| Compound | Symmetry | Case | Theory | Remark | Result |
|---|---|---|---|---|---|
| NpIr2Si2 | P4/nmm | +0.75% uniaxial strain along [001] | PET-OMat-S (machine-learned potential) | not the ground state | energy relative to the unstrained cell 0.565 meV/atom; uniaxial stress, positive in tension 1.403 GPa |
| Zr2TiV6Mn3 | Immm | +1% axial strain along [001] at fixed cross-section | MACE-MPA-0 (machine-learned potential) | - | energy relative to the unstrained cell 1.136 meV/atom; uniaxial stress, positive in tension 2.511 GPa |
| In3ScO6 | R-3 | +3.6% shear, axes [11-20] and [0001] | PBEsol | - | energy relative to the unstrained cell 3.331 meV/atom; shear stress 2.301 GPa |
| W7Co6 | R-3m | -2.4% (10-10) biaxial strain | PET-OMAD-S (machine-learned potential) | - | energy relative to the unstrained cell 25.11 meV/atom; mean in-plane stress, positive in tension -13.72 GPa |
| Sc2Cu6Ge | C2/m | uniaxially strained by -1.5% along [100] | MACE-MPA-0 (machine-learned potential) | - | energy relative to the unstrained cell 1.340 meV/atom; uniaxial stress, positive in tension -1.966 GPa |
| B2 PdAl | Pm-3m | +0.8% biaxial strain in the (001) plane | r2SCAN | doubtful: the k-mesh, or the interpolation on it, may be too coarse | energy relative to the unstrained cell 0.300 meV/atom; mean in-plane stress, positive in tension 0.648 GPa |
| ordered Nb2In0.5Ga0.5C | P-6m2 | under biaxial strain of -2.4% in the (0001) plane, other dimensions fixed | PET-MAD-S 1.6 (machine-learned potential) | - | energy relative to the unstrained cell 19.45 meV/atom; mean in-plane stress, positive in tension -9.061 GPa |
| CdZn3SnO6 | R3m | +6.75% shear strain between [1-100] and [0001] | SevenNet-0 (machine-learned potential) | - | energy relative to the unstrained cell 5.835 meV/atom; shear stress 2.124 GPa |
| TiIr | P4/mmm | uniaxially strained by -2.4% along [001] | PET-OMat-S (machine-learned potential) | - | energy relative to the unstrained cell 5.667 meV/atom; uniaxial stress, positive in tension -4.855 GPa |
| Zr3AlC | Pm-3m | +0.5% (001) biaxial strain | PET-OMat-S (machine-learned potential) | - | energy relative to the unstrained cell 0.751 meV/atom; mean in-plane stress, positive in tension 1.310 GPa |
| cubic inverse perovskite Ca3GeO | - | +3% (001) biaxial strain | PBEsol | - | energy relative to the unstrained cell 15.06 meV/atom; mean in-plane stress, positive in tension 3.859 GPa |
| gamma-InSe | R3m | +2% uniaxial strain along [1-100] | rev-vdW-DF2 | - | energy relative to the unstrained cell 1.838 meV/atom; uniaxial stress, positive in tension 0.993 GPa |
| LaLi3Al2 | P6/mmm | +1% axial strain along [11-20] at fixed cross-section | MACE-MPA-0 (machine-learned potential) | - | energy relative to the unstrained cell 0.272 meV/atom; uniaxial stress, positive in tension 0.411 GPa |
| Ru4NiCu3Al8 | Amm2 | -1% (010) biaxial strain | PET-OMat-S (machine-learned potential) | - | energy relative to the unstrained cell 1.860 meV/atom; mean in-plane stress, positive in tension -2.241 GPa |
| Sc2GaF9 | P-3m1 | uniaxially strained by -1.2% along [0001] | PET-MAD-S 1.6+D3(BJ) (machine-learned potential) | - | energy relative to the unstrained cell 0.434 meV/atom; uniaxial stress, positive in tension -0.738 GPa |
| Ti3Sn | Pm-3m | +1.2% (110) biaxial strain | PET-OMat-S (machine-learned potential) | - | energy relative to the unstrained cell 2.260 meV/atom; mean in-plane stress, positive in tension 1.752 GPa |
| Co6LiZnGa4 | I4/mmm | -0.5% (100) biaxial strain | SevenNet-l3i5 (machine-learned potential) | - | energy relative to the unstrained cell 0.497 meV/atom; mean in-plane stress, positive in tension -1.376 GPa |
| nickel selenite (NiSeO3) | Pnma | -1.5% (001) biaxial strain | MACE-MPA-0 (machine-learned potential) | not the ground state | energy relative to the unstrained cell 2.995 meV/atom; mean in-plane stress, positive in tension -2.809 GPa |
| ordered Si1.5Ge0.5C | Cmc21 | uniaxially strained by -0.5% along [100] | MACE-MPA-0 (machine-learned potential) | - | energy relative to the unstrained cell 0.189 meV/atom; uniaxial stress, positive in tension -0.855 GPa |
| rhodium (Rh) | - | uniaxially strained by +2% along [110] | MEAM (force field) | - | energy relative to the unstrained cell 6.557 meV/atom; uniaxial stress, positive in tension 7.448 GPa |
| InCuAl2O4 | P-6m2 | uniaxially strained by -2.25% along [11-20] | r2SCAN | - | energy relative to the unstrained cell 5.620 meV/atom; uniaxial stress, positive in tension -7.354 GPa |
| kotulskite (palladium monotelluride) | P63/mmc | +2.25% shear, axes [1-100] and [0001] | SevenNet-0 (machine-learned potential) | - | energy relative to the unstrained cell 0.377 meV/atom; shear stress 0.236 GPa |
| ordered Cd0.75Hg0.25Se | Pm | under biaxial strain of -3.6% in the (100) plane, other dimensions fixed | Stillinger-Weber (force field) | - | energy relative to the unstrained cell 30.49 meV/atom; mean in-plane stress, positive in tension -5.210 GPa |
| Mo15Co | Pm-3m | uniaxially strained by +1.5% along [111] | SevenNet-0 (machine-learned potential) | - | energy relative to the unstrained cell 0.347 meV/atom; uniaxial stress, positive in tension 0.559 GPa |
| BaRh3Zn2 | P6/mmm | -2.4% (0001) biaxial strain | LDA | - | energy relative to the unstrained cell 15.64 meV/atom; mean in-plane stress, positive in tension -6.261 GPa |
| CoNi4Cu3 | P2/m | +2% (001) biaxial strain | HSE06 | doubtful | energy relative to the unstrained cell 7.624 meV/atom; mean in-plane stress, positive in tension 4.863 GPa |
| Ba2ScNbO6 | Amm2 | -1.5% (010) biaxial strain | PBEsol | - | energy relative to the unstrained cell 6.285 meV/atom; mean in-plane stress, positive in tension -4.666 GPa |
| orthorhombic Ag3Sn | - | under biaxial strain of +2% in the (100) plane, other dimensions fixed | PET-OMat-S (machine-learned potential) | - | energy relative to the unstrained cell 6.985 meV/atom; mean in-plane stress, positive in tension 2.628 GPa |
| ordered In0.625Ga0.375Te0.5Se0.5 | P3m1 | -1.5% (0001) biaxial strain | MACE-MPA-0+D3(BJ) (machine-learned potential) | - | energy relative to the unstrained cell 3.007 meV/atom; mean in-plane stress, positive in tension -1.073 GPa |
| RbAuSe | Cmcm | -1% biaxial strain in the (001) plane | PET-OMAD-S+D3(BJ) (machine-learned potential) | - | energy relative to the unstrained cell 0.876 meV/atom; mean in-plane stress, positive in tension -0.493 GPa |
| CuBS2 | I-42d | +2.25% shear, axes [110] and [001] | PBEsol | - | energy relative to the unstrained cell 1.861 meV/atom; shear stress 1.923 GPa |
| NaLaZr2O6 | R3 | uniaxially strained by -1.5% along [1-100] | r2SCAN | - | energy relative to the unstrained cell 1.981 meV/atom; uniaxial stress, positive in tension -3.010 GPa |